First-principles data

Crystal; Symmetry; Theory; V/N [Å³ per atom]
BeZnMgTe3; Cc; HSEsol; 27.3